Compound & Symmetry & Functional & Theoretical electronic band gap [eV] \\
\hline
intermetallic Mn₃Fe₉Co₂Ni & Cm & HSE & 0.00 \\